Calculated properties

Calculations on YHfCu₂ (#123) with r²SCAN (remark: metallic, and in good metals electrons carry most of the heat) yield a Pugh's ratio B/G of 2.44, a speed of longitudinal sound waves of 4.22 km s⁻¹, a transverse sound velocity of 2.17 km s⁻¹, a Debye sound velocity vD of 2.43 km s⁻¹, a characteristic Debye temperature Θ of 273 K and a minimum lattice contribution to the thermal conductivity of 0.68 W m-1 K-1.

Calculations on Zn₂NiTa₂O₈ (#15) with r²SCAN+U yield an electron DOS mass mde of 2.1 m_e, a NC (300 K) of 7.7e+19 cm⁻³, an energy difference from the first conduction band to the next with the same spin of 0.14 eV, a separation between Ec↑ and Ec↓ of 0.52 eV, a hole effective mass mp* of 3.2 m_e and a DOS effective mass m*_DOS (holes) of 2.8 m_e.

With r²SCAN+rVV10, we obtain for InSbTe₃ (#11) a ρλ along the worst axis of 427 ×10⁻¹⁶ Ω m².

Calculations on SrLa₂YSe₄ (#10) with r²SCAN+rVV10 yield an unscreened plasma frequency of 4.12 eV, a vF,rms of 6.20 ×10⁵ m/s, an interconnect figure of merit ρλ of 19.0 ×10⁻¹⁶ Ω m², a ħω_p,min of 3.99 eV, a maximum plasma energy ħω_p of 4.29 eV and a resistivity–mean free path product along the best axis of 18.0 ×10⁻¹⁶ Ω m².

With r²SCAN, we obtain for BaAg₃Si₂ (#12) a volume-specific absorption cross-section σ_abs/V of a small sphere in H₂O (400–700 nm) of 23 μm²/μm³ and a volume-specific absorption cross-section σ_abs/V of a small sphere in H₂O (700–1350 nm) of 7.2 μm²/μm³.

With r²SCAN, we obtain for Sr₈Sc (#139) a ΔEf of 0.1 eV per atom.

With r²SCAN, we obtain for LaPdGe (#187) a Pugh's ratio B/G of 3.76, a speed of longitudinal sound waves of 3.82 km s⁻¹, a transverse sound velocity of 1.69 km s⁻¹, a Debye sound velocity vD of 1.91 km s⁻¹, a characteristic Debye temperature Θ of 201 K and a minimum lattice contribution to the thermal conductivity of 0.50 W m-1 K-1.

With r²SCAN, we obtain for K₄ScPu₃O₈ (#166) a magnitude of the spin contribution to the plutonium magnetic moment in the presence of SOC of 4.19 Bohr magnetons and a total spin moment M_spin with spin–orbit coupling (SOC) of 14.55 μB per formula unit.

Calculations on Ba5Sr24 (R3m) with r²SCAN yield a density of electronic states at εF of 0.91 per eV per atom.

Calculations on Zr₂RhAu₆ (#12) with r²SCAN yield an average Bader volume per Zr atom of 12.8 Å^3, an average Bader volume per Rh atom of 17.3 Å^3 and an average Bader volume per Au atom of 19.6 Å^3.

With r²SCAN+U, we obtain for K₂Fe(SO₄)₂·6H₂O (#14) a principal component of the electric field gradient at the potassium site of -0.79 ×10²¹ V/m², an EFG asymmetry (K) of 0.87, a K quadrupolar coupling constant CQ (absolute value) of 1.15 MHz, a highest NQR transition frequency for K of 0.646 MHz, a principal component of the electric field gradient at the iron site of 16.7 ×10²¹ V/m² and an EFG asymmetry (Fe) of 0.22.

With r²SCAN+rVV10, we obtain for Mo2TeSeS2 (P3m1) a R(450 nm) of 47 %, a R(550 nm) of 43 %, a R(633 nm) of 41 % and a R(650 nm) of 41 %.